At the DFT (PBEsol) level, SrZnO2 (R-3m) shows an orientationally averaged effective hole mass (harmonic average) of 1.326 m0, a VRH shear modulus G of 13.99 GPa, a modulus of elasticity (Hill average) of 39.17 GPa, an elastic stiffness constant C11 of 84.56 GPa and an elastic stiffness constant C12 of 35.99 GPa.
At the r²SCAN+D3(BJ) level, TiSn2S5Se (P3m1) shows an orientationally averaged effective hole mass (harmonic average) of 0.192 m0.
At the LDA+U level, Ti2N2O (Cmc21) (remark: doubtful) shows an orientationally averaged effective hole mass (harmonic average) of 2.007 m0.
According to TASK, YScO2S (P4mm) (remark: doubtful) has an orientationally averaged effective hole mass (harmonic average) of 0.989 m0.
According to r²SCAN+rVV10, SrOCl (C2/m) (remark: doubtful) has an orientationally averaged effective hole mass (harmonic average) of 5.539 m0.
At the r2SCAN meta-GGA level, Y2Si2CN6 (Immm) shows an orientationally averaged effective hole mass (harmonic average) of 0.747 m0 and a highest Γ-point phonon frequency of the simulation cell of 2099 cm^-1.
According to WC, K2NaAu3C6 (C2/m) has an orientationally averaged effective hole mass (harmonic average) of 0.785 m0.
At the DFT (PBEsol) level, InAl5As3Sb3 (P3m1) shows an orientationally averaged effective hole mass (harmonic average) of 0.172 m0, a VRH shear modulus G of 31.15 GPa, a modulus of elasticity (Hill average) of 79.41 GPa, an elastic stiffness constant C11 of 105.2 GPa and an elastic stiffness constant C12 of 37.31 GPa.
At the LDA+U level, Cs2SrCaI2Br4 (I4/mmm) shows an orientationally averaged effective hole mass (harmonic average) of 1.286 m0.
According to r2SCAN meta-GGA, TaNbAs2O10 (Amm2) has an orientationally averaged effective hole mass (harmonic average) of 1.774 m0.
According to optB88-vdW, Pb2TeCl2 (R-3m) has an orientationally averaged effective hole mass (harmonic average) of 1.003 m0, a VRH shear modulus G of 11.74 GPa, a modulus of elasticity (Hill average) of 30.24 GPa, an elastic stiffness constant C11 of 51.76 GPa and an elastic stiffness constant C12 of 17.10 GPa.
According to r²SCAN-L, Ge2PtSe5S (Cm) has an orientationally averaged effective hole mass (harmonic average) of 0.546 m0.
According to DFT (PBEsol), Zn2Si2PSb3 (C2) has an orientationally averaged effective hole mass (harmonic average) of 0.134 m0, a VRH shear modulus G of 36.06 GPa, a modulus of elasticity (Hill average) of 91.00 GPa, a Poisson's ratio (Hill) of 0.262 and a polycrystalline longitudinal sound velocity of 4.772 km/s.
According to HSE06 hybrid DFT, AgAlGeS4 (I-4) has an orientationally averaged effective hole mass (harmonic average) of 1.166 m0.
At the HSE06 hybrid DFT level, GaAsO4 (I41/amd) (remark: doubtful) shows an orientationally averaged effective hole mass (harmonic average) of 2.121 m0.
At the r2SCAN meta-GGA level, AuAlS2 (R-3m) shows an orientationally averaged effective hole mass (harmonic average) of 0.624 m0, a VRH shear modulus G of 33.56 GPa, a modulus of elasticity (Hill average) of 89.38 GPa, an elastic stiffness constant C11 of 123.8 GPa and an elastic stiffness constant C12 of 38.88 GPa.
According to r2SCAN meta-GGA, AgAlSnTe4 (I-4) has an orientationally averaged effective hole mass (harmonic average) of 0.270 m0.
According to HSE06 hybrid DFT, RbCsAg3AuSb2 (Cm) (remark: doubtful) has an orientationally averaged effective hole mass (harmonic average) of 0.437 m0.
At the DFT (PBEsol) level, Li2TaNbO6 (Imm2) shows an orientationally averaged effective hole mass (harmonic average) of 1.653 m0.
According to PBEsol+D3(BJ), Zn2HgAsI3 (Pm) has an orientationally averaged effective hole mass (harmonic average) of 0.324 m0.
According to TM, Ba2ZnH6 (P-3m1) has an orientationally averaged effective hole mass (harmonic average) of 0.582 m0.
At the r2SCAN meta-GGA level, SnZnSeTe (Pm) (remark: doubtful: the gap is so narrow that the bands may be inverted) shows an orientationally averaged effective hole mass (harmonic average) of 0.131 m0.
According to r2SCAN meta-GGA, SnHf2SiO8 (Cmmm) has an orientationally averaged effective hole mass (harmonic average) of 1.908 m0.
According to TM, MgHfIrTl (F-43m) has an orientationally averaged effective hole mass (harmonic average) of 0.490 m0.
According to OFR2, CsKH2Cl4 (I422) (remark: doubtful) has an orientationally averaged effective hole mass (harmonic average) of 1.344 m0.
At the r2SCAN meta-GGA level, Cs2NaLiZn2Se4 (C222) shows an orientationally averaged effective hole mass (harmonic average) of 0.724 m0.
According to MS2, NbCoSi (F-43m) has an orientationally averaged effective hole mass (harmonic average) of 0.579 m0.
At the DFT (PBEsol) level, KAlS3 (Cmc21) shows an orientationally averaged effective hole mass (harmonic average) of 0.373 m0.
At the r²SCAN+D3(BJ) level, NaLiMgS2 (P3m1) (remark: doubtful) shows an orientationally averaged effective hole mass (harmonic average) of 1.081 m0.
At the DFT (PBEsol) level, Au2SnSSe2 (Cmc21) (remark: doubtful) shows an orientationally averaged effective hole mass (harmonic average) of 1.034 m0.
According to DFT (PBEsol), RbInS2 (I-4m2) has an orientationally averaged effective hole mass (harmonic average) of 1.190 m0, a VRH shear modulus G of 17.38 GPa, a modulus of elasticity (Hill average) of 44.63 GPa, an elastic stiffness constant C11 of 80.58 GPa and an elastic stiffness constant C12 of 7.04 GPa.
According to TASK, CaBeSi2As4 (I-4) (remark: doubtful) has an orientationally averaged effective hole mass (harmonic average) of 1.069 m0.